Co1 Hf1 Si1 (space group Pnma), (001) face, 3.5-Å-thick slab
functional: HSE
WF: 3.60 eV

Cu2 La2 O5 (space group Pbam), (100) face, 5.4-Å-thick slab
functional: HSE03
WF: 3.74 eV

Hf5Ga (space group Cmmm), (010) surface, 13.1 Å film
functional: SCAN+rVV10
WF: 4.24 eV

Ni1 Si2 Sr1, slab model of the (11-20) surface, film thickness ~10 Å, plane indexed on the ordered lattice, Pt replacing the outermost Ni atoms
functional: r²SCAN
WF: 3.47 eV

Au1 Fe2 Rh1, slab model of the (100) surface, film thickness ca. 8 Å, Miller indices {110} in the underlying tetragonal lattice, Ag substitution at the outermost Au positions
functional: TM
WF: 4.60 eV

Au4 Pt1 Sc5 (space group P4/mmm), (101) face, 9.9-Å-thick slab
functional: r2SCAN+SOC
WF: 3.68 eV

Ga1 La3 O1 (space group C2/m), (010) face, 8.7-Å-thick slab
functional: GGA-PBEsol
WF: 2.69 eV

Ir3 Mg1 V2 (space group P4/mmm), (101) face, 8.2-Å-thick slab
functional: GGA-PBEsol
WF: 4.38 eV

TiNb2Mo (space group Fm-3m), (110) surface, 11.3 Å film
functional: HSE
WF: 4.56 eV

VO2 (space group Cmcm), (010) surface, 10.4 Å film
functional: GGA-PBEsol
WF: 3.62 eV
measured: VO2 (P21/c): work function = 4.81 eV

Cr2 Fe1 Se4 (space group C2/m), (110) face, 10.2-Å-thick slab
functional: LDA
WF: 5.01 eV

Cu5 Ni6 Ta1 (space group P2/m), (001) face, 12.2-Å-thick slab
functional: r2SCAN+rVV10
WF: 4.94 eV

La1 Pt1, slab model of the (110) surface, slab thickness of about 13 Å
functional: vdW-DF3-opt2
WF: 3.54 eV

Ni1 P1 Sc1 (space group Pnma), (100) face, 9.4-Å-thick slab
functional: GGA-PBEsol
WF: 4.60 eV

Cu2 Fe1 Ni1 (space group P4mm), (110) face, 5.3-Å-thick slab
functional: LDA
WF: 4.77 eV

Co2 Pd1 Ti2 (space group P4/mbm), (101) face, 6.6-Å-thick slab
functional: HSE
WF: 3.67 eV